DFT results

ωB97M(2)//PBE0-D3(BJ) run on the gas-phase reaction SiCl3(OH) → SiCl3 + OH (remark: not checked against measurements) finished: bond dissociation enthalpy at 298 K = 543.9 kJ mol⁻¹